Simulation summary

- ZnAu2Al (P4/mmm, No. 123): r2SCAN+SOC formation enthalpy -0.27 eV/atom
- MgHg3O4 (Pmmm, No. 47): TPSS (remark: doubtful: it includes the strain energy of another functional's geometry) formation enthalpy -0.76 eV/atom
- Sn3Si2 (I41/amd, No. 141): HSE06 hybrid DFT formation enthalpy 0.16 eV/atom
- ZrTiGe (P-62m, No. 189): r2SCAN+rVV10 (remark: doubtful: it includes the strain energy of another functional's geometry) formation enthalpy -0.86 eV/atom
- TaRu2Sb (P4/mmm): PET-MAD-S 1.6 (machine-learned potential) formation enthalpy -0.09 eV/atom
- In2HfCl2Br4 (C2/m, No. 12): DFT (PBEsol) formation enthalpy -1.29 eV/atom
- BeZn2 (I4/mmm): PET-OMat-S (machine-learned potential) formation enthalpy 0.14 eV/atom
- BaGe2Te3 (P-3m1, No. 164): HSE06 hybrid DFT formation enthalpy -0.59 eV/atom
- LiReO4 (lithium perrhenate) (I-4, No. 82): DFT (PBEsol) formation enthalpy -1.82 eV/atom [lab value: LiReO4 (phase not stated): formation enthalpy -1060.4 kJ/mol, or -1.8317 eV/atom (298.15 K)]
- Mg2CdAu3Zn2 (Immm, No. 71): SevenNet-0 (machine-learned potential) formation enthalpy -0.36 eV/atom
- Hg4S2SeTe (Cm, No. 8): AM05 (remark: doubtful: it includes the strain energy of another functional's geometry) formation enthalpy -0.13 eV/atom
- Au2In2PdSb (R3m, No. 160): HSE06 hybrid DFT formation enthalpy -0.21 eV/atom
- Mg2Ge4Te2SSe3 (Cm, No. 8): DFT (PBEsol) formation enthalpy -0.47 eV/atom
- KNa2As (Pmmn): HSE06 hybrid DFT formation enthalpy -0.44 eV/atom
- Sr4SnSe5 (R-3m, No. 166): DFT (PBEsol) formation enthalpy -1.73 eV/atom
- RbHgAuS2 (Cmme): vdW-DF-C09 (remark: doubtful: it relaxed to a cell whose proportions differ from the given one's by over 8%) formation enthalpy -0.68 eV/atom
- SrZnOTe (P63mc): SevenNet-l3i5 (machine-learned potential) formation enthalpy -1.62 eV/atom
- palmierite-type strontium orthovanadate: DFT (PBEsol) formation enthalpy -2.93 eV/atom
- Li3LaBi2 (P-3m1): DFT (PBEsol) formation enthalpy -0.77 eV/atom
- K2CaPbBr6 (R3, No. 146): PET-OMAD-S (machine-learned potential) formation enthalpy -1.70 eV/atom
- In4BrCl3 (Cm, No. 8): SevenNet-l3i5 (machine-learned potential) formation enthalpy -0.84 eV/atom
- ringwoodite (magnesium orthosilicate): SCAN+rVV10 formation enthalpy -3.16 eV/atom [lab value: formation enthalpy -513.3 kcal/mol, or -3.18 eV/atom (spinel, 298 K)]
- Y3Sb2Te (P-3m1, No. 164): DFT-LDA formation enthalpy -1.34 eV/atom
- Sc2Mn3RuSi4 (C222): r2SCAN meta-GGA formation enthalpy -0.66 eV/atom